compound, symmetry, functional, frequency of the lowest Γ-point optical mode (negative values denote imaginary frequencies) [cm⁻¹]
Hf₂Sn₂O, "P3̄m1, #164", HISS, 39.14